DFT results

Zr2TiSi2 (space group P4/mbm), (100) surface, 3.4 Å film by PET-OMAD-S (machine-learned potential) -> surface formation energy 2.5 J/m2
FeCo2(110) surface (space group C2/m), 13.6 Å slab by PET-OMat-S (machine-learned potential) -> surface formation energy 2.5 J/m2
Ag3Te (space group I4/mmm), (100) surface, 8.5 Å film by PBEsol -> surface formation energy 0.6 J/m2
ordered AlAs0.5Sb0.5(010) surface (space group R-3m), 3.8 Å slab by HSE06 (remark: doubtful: it includes the strain energy of another functional's geometry) -> surface formation energy 0.4 J/m2